First-principles data

| Crystal | System | Functional | Remark | Vertical emission energy for radiative capture of a hole by the defect in charge state +2 [eV] | E_opt (vertical), hole photoionization to the valence band from charge +3 [eV] |
|---|---|---|---|---|---|
| baddeleyite-type HfO2 | point defect As(O), O site with Hf coordination number 4 and average bond distance 2.20 Å, supercell moment 0 μB for charge +3, 1 μB for charge +2, metastable atomic arrangement for charge +2 | hybrid DFT (HSE06) | it has rearranged away from the named sites; one charge is never the lowest (negative U); the host also self-traps holes; such energies were too low in their lab check | 1.86 | 5.30 |